According to r2SCAN, ordered Mg0.75Zn0.25O (space group No. 44) has a lattice constant a of 3.475 Å, a lattice constant b of 8.460 Å, a lattice constant c of 6.009 Å, a density of 3.803 g/cm³, a mean distance to the nearest neighbour of 2.002 Å and a shortest distance from Zn to its first shell of neighbours of 1.996 Å. At the r2SCAN level, Ti2AgAl3 (space group No. 156) shows a density of states within about 0.2 eV of the Fermi level of 0.637 states/eV per atom. According to LDA, W2GaP (space group P4mm) has a density of states within about 0.2 eV of the Fermi level of 0.278 states/eV per atom and a mean Fermi velocity of 3.914 10⁵ m/s. At the PBEsol level, MgHfZrPd (space group No. 99) shows a lowest optical phonon at the zone centre (negative if imaginary) of 119.8 cm⁻¹, a resistivity from phonons at 300 K (in the basal plane) of 17.41 μΩ cm, a resistivity from phonons at 300 K (along c) of 21.96 μΩ cm, an electron-phonon coupling constant λ of 0.339 and an electrons' mean free path at 300 K of 8.384 nm. At the r²SCAN+D3(BJ) level, Hf2PtS6 (space group P-3m1) (-1% uniaxial strain along [11-20]) shows a lowest optical phonon at the zone centre (negative if imaginary) of 21.51 cm⁻¹. At the PBEsol level, Ag3Cd (space group No. 221) shows a calculated band gap of 0.0 eV. According to MS1, L11 PtCu ((11-20)-plane biaxial strain: +4.5%) has a calculated band gap of 0.0 eV. According to HSE06, Ga2AlP2As (space group No. 44) has a calculated smallest direct gap of 2.549 eV. At the r2SCAN level, BaCaCdAs2 (space group No. 36) shows a hole mass (harmonic mean over directions) of 0.269 m_e. At the PBEsol level, KPbIrH6 (space group F-43m) (remark: without LO-TO splitting) shows a highest zone-center phonon of 1985 cm⁻¹. At the PET-OMAD-S (machine-learned potential) level, In4SbP3 (space group P-43m) shows a formation energy of -0.1 eV per atom. At the r²SCAN+SOC level, CuIn3Sb2S2 (space group No. 115) shows a formation energy of -0.4 eV per atom.